Calculated properties

biaxially strained (−1.5%) GaN(0001) with H termination outside the reaction site, reaction NH3(g) + CH3* → NH2* + CH4(g) (exchange with a surface group; the molecule's H atom bonds to the surface group's C atom, and the rest of the molecule stays on the surface) at a surface Ga atom, H on three top atoms in four, a neighbouring Ga bears H, 1.02 nm² cell / ωB97M-V//r2SCAN+rVV10 (remark: not checked against measurements; includes a rearrangement after desorption) / energy required to desorb the gaseous product -0.10 eV
InF3(01-12) surface, ligand transfer F* + CCl4 → Cl* + CFCl3, which hands Cl to a top In atom (originally bonded to 6 F), 1.17 nm² cell / RPBE//r2SCAN+rVV10 (remark: not checked against measurements; includes a rearrangement after desorption) / E_des(product) -0.76 eV
4H-SiC(0001) with one OH on each top Si atom, reaction O-H* + SiH3(NiPr2) → O-SiH3* + HNiPr2 (first ligand exchange), 0.98 nm² cell / rev-vdW-DF2//r2SCAN+rVV10 (remark: not checked against measurements; includes a rearrangement after desorption; on the hexagonally stacked one of this polytype's two terraces; the by-product is still bonded) / energy required to desorb the gaseous product -0.34 eV
MgCl2(10-14) surface, ligand transfer Cl* + SiI(CH3)3 → I* + SiCl(CH3)3, which hands I to a top Mg atom (originally bonded to 5 Cl), 1.56 nm² cell / RPBE//r2SCAN+rVV10 (remark: not checked against measurements; includes a rearrangement after desorption) / E_des(product) -0.73 eV
α-cristobalite SiO2(101) surface with 4.9 single silanols/nm², etch step (*O)3SiF + HF(g) + H2O(g) → (*O)2SiF2 + *OH + H2O(g) (HF breaking the Si-O back bond, with H2O as the proton's relay; biaxially strained by +2%), 1.70 nm² cell / HSE06-D3(BJ)//r2SCAN+rVV10 with a ωB97M-V cluster correction (remark: not checked against measurements; a better way to the gas may need less) / E_des of the gaseous product 0.57 eV
InN (000-1) face covered with adsorbed hydrogen, reaction In(CH3)3(g) + H* → In(CH3)2* + CH4(g) (exchange with a surface group; the molecule's C atom bonds to the surface group's H atom, and the rest of the molecule stays on the surface) at a surface N atom, H on three top atoms in four, 1.30 nm² cell / ωB97M-V//r2SCAN+rVV10 (remark: not checked against measurements; includes a rearrangement after desorption) / energy required to desorb the gaseous product -0.24 eV
GaAs (001) (beta2(2x4) reconstruction, otherwise clean), reaction Ga(C2H5)2* → GaC2H5* + H* + C2H4(g) (β-hydride elimination; the group's β H atom goes to a surface As atom that is two bonds from its site) at a threefold atom at the trench's edge and the dimer atom that it bears (Ga-H and As-Ga(C2H5)2), 2.55 nm² cell / HSE06-D3(BJ)//r2SCAN+rVV10 (remark: not checked against measurements) / energy required to desorb the gaseous product 0.51 eV
a-Si2N2O with coverages of 1.7 nm⁻² for NH2, 3.4 nm⁻² for OH and 3.4 nm⁻² for NH, etch step (*NH)(*O)Si(OH)2 + H2O(g) + H2O(g) → (*NH)Si(OH)3 + *OH + H2O(g) (H2O breaking the Si-O back bond, with a second H2O as the proton's relay; once the site has reacted with 1 H2O), at the Si that starts bonded to O at 1.62, O at 1.63, O at 1.66 and N at 1.71 Å, whose 1.66 Å bond breaks, 1.18 nm² cell / HSE06-D3(BJ)//r2SCAN+rVV10 (remark: not checked against measurements; a better way to the gas may need less; its edge-sharing tetrahedra may be unusually reactive; one patch of a glass that a learned potential made; one site of one small amorphous model; the surface is metastable, as it has a lower form) / E_des of the gaseous product 0.60 eV
β-Si3N4(0001) slab whose surface carries 6.0 F atoms and 6.0 NH species per nm², etch step (*N)SiF3 + Cl(g) → *N• + SiClF3(g) (Cl• breaking the last Si-N back bond, from the Si side; once the site has reacted with 2 HF), 1.50 nm² cell / HSE06-D3(BJ)//r2SCAN+rVV10 with a CCSD(T) cluster correction (remark: not checked against measurements) / E_des(product) 0.37 eV